Simulation summary

In3GaP3As [R3m], +2% biaxial strain in the (0001) plane by GFN1-xTB (tight binding) -> total energy per atom referenced to zero strain 7.120 meV per atom, average of the two in-plane principal stresses (tension taken as positive) 2.168 GPa